Computed values

* a shorted capacitor of wurtzite Zn0.67Mg0.33O (0001) between N-ended TiN(111) electrodes, 8 cation planes thick, ordered alloy with zigzag chains of the rarer cation, rock-salt TiN strained to fit the film, abrupt single-domain model: PBEsol with a finer k-mesh on r²SCAN+rVV10 geometries (remark: the same calculation in HSE06 missed its lab check; the electrode is strained by up to 6.1%; an electrode reconstructed; a band edge is near the Fermi level in r2SCAN+rVV10, so carriers may spill into the film) n-type SBH (polarization away from the interface) -0.02 eV, n-type SBH (polarization into the interface) 0.68 eV, Φ_p (P pointing away from the interface) 1.63 eV, hole Schottky barrier height with polarization pointing toward the interface 0.93 eV
* Si-I, complex formed by carbon on a lattice site and zinc on a lattice site, charge -1, spin 1/2, about Cs symmetry, nucleus: Si with 3 Si at 2.33 to 2.37 Å and 1 Zn at 2.51 Å, with the most spin, mean of 2 alike: r²SCAN on HSE06 geometries (remark: the isotropic part lacks core polarization) ²⁹Si isotropic hyperfine coupling constant -123 MHz, anisotropic HF interaction constant b for ²⁹Si (defined by A∥ = a + 2b) -23.0 MHz
* Al (Fm-3m), cleavage fracture on a (111) plane decorated with Pb_Al substitutional defects, 3.63 Pb per nm² or 1 per 4 primitive cells of the plane, neutral cell, cut between atomic planes 2.30 Å apart: r2SCAN meta-GGA (remark: this method missed its lab check) change in relaxed work of separation per Pb atom (bulk-to-surface segregation energy, negative if embrittling) -2.14 eV, change in relaxed work of separation ΔW_sep/W_sep,0 relative to the pure crystal -65.9 %
* α-quartz SiO2 (P3_221), complex formed by an aluminum dopant on a silicon site and a carbon dopant on an oxygen site, charge +3, C1 symmetry, atom: the defect's C, with 1 O and 1 Si as neighbours: r2SCAN meta-GGA (remark: the structure may be metastable in r2SCAN) O–C–Si bond angle 167 °
* aqueous [MoO2F3(H2O)]⁻, distorted octahedral, singlet: ωB97M-V/SMD//B3LYP-D4 with no outer waters IAO charge on Mo 2.00 e, mean IAO charge of the coordinated fluorine atoms -0.61 e, mean intrinsic atomic orbital (IAO) charge per oxo group -0.63 e, intrinsic atomic orbital (IAO) charge of the aqua ligand 0.10 e, partial charge on the most positive H atom from intrinsic atomic orbital analysis 0.428 e
* SiO2 on strained Si0.5Ge0.5(001) lattice-matched in plane to Si, Si atom (bonded to 1 H at 1.50 Å and 4 O at 1.68 to 1.76 Å; bonded to the added H; 3.3 Å into the amorphous SiO2 from the interface) at interstitial H (charge -1; 4.5 Å into the amorphous SiO2 from the interface) in a stack: HSE06 ΔSCF (remark: atoms' shifts narrowly missed their lab check; one small model of the interface; the alloy is an ordered stand-in; the frozen core made Si's shifts 12% too large in test molecules) defect-induced shift in the Si 2p binding energy of the same atom -2.13 eV
* 4H-SiC, yttrium dopant on a silicon site, 4H polytype, charge 0, spin 1/2, on the quasi-cubic site of Si, about Cs symmetry, nucleus: Si with 4 C at 1.86 to 1.91 Å, 1.88 Å from the atom with the most spin, mean of 3 alike: PBEsol on HSE06 geometries (remark: the isotropic part lacks core polarization) ²⁹Si isotropic hyperfine coupling constant 13.9 MHz, anisotropic HF interaction constant b for ²⁹Si (defined by A∥ = a + 2b) 0.37 MHz
* loss of one H atom from adsorbed CH3CH(CH3)OH to the Mo(110) surface, leaving CH3CH(CH3)O* and H*: rev-vdW-DF2 (remark: this method missed its lab check) transition-state energy relative to the adsorbed reactant 0.28 eV, transition-state energy referenced to the vapor-phase reactant -0.75 eV
* F in place of one Ni atom 3.3 Å below the Ni/Si-terminated NiSi(010) surface, axes b < a < c, F relaxes off the site: BEEF-vdW on rescaled rev-vdW-DF2 geometries (remark: the same calculation in rev-vdW-DF2 missed its lab check on pure metals) substitutional defect formation energy E_f (F source: gaseous HF − ½ H2, Ni sink: ferromagnetic solid Ni) 3.27 eV, E_segr from a like site at 5.0 Å depth to this site (negative if exothermic) -0.15 eV
* cyclo[CH(CH2CH3)CH2CH2CH2CH2]* -> cyclo[C(CH2CH3)CH2CH2CH2CH2]* + H* on Al-terminated RuAl(100): optB88-vdW//rev-vdW-DF2 (remark: the same calculation in rev-vdW-DF2 missed its lab check) transition-state energy relative to the adsorbed reactant 1.69 eV, transition-state energy referenced to the vapor-phase reactant 1.01 eV
* Mo3Al (Pm-3n), H trapped at a vacancy of Mo, H next to 3 Mo and 1 Al: RPBE on rescaled r²SCAN geometries (remark: not checked against measurements) E_b of interstitial H to the vacancy (no ZPE, E_b > 0 for attraction) 0.81 eV, energy released when the vacancy captures an interstitial H atom (positive if exothermic, with r²SCAN zero-point correction) 0.84 eV
* Al6Re (Cmcm), aluminum self-interstitial, Al-Al dumbbell on Al's site, oriented about ⟨1-12⟩: RPBE + dilute-defect thermodynamics with r²SCAN vibrations (remark: not checked against measurements) log₁₀ of the thermal-equilibrium defect concentration per lattice site at 400 °C at exact stoichiometry -10.5, lg c_d at thermal equilibrium, 400 °C, +0.2 at.% Al off stoichiometry, c_d per lattice site -9.5, lg c_d at thermal equilibrium, 400 °C, +0.2 at.% Re off stoichiometry, c_d per lattice site -11.9